{"compound": "Ga2B3P5", "space_group": "Imm2, orthorhombic", "system": "+2.4% strain applied along the [001] axis", "method": "PBEsol", "first-shell P bond distance (max.) [Å]": 2.053, "mean transverse normal strain [%]": -0.569}
{"compound": "SiO2", "space_group": "C2/m", "method": "LDA", "formation energy from the elements [eV per atom]": -3.00, "observed": "SiO2 (phase not stated): formation enthalpy -217.7 kcal/mol (298 K, crystalline)"}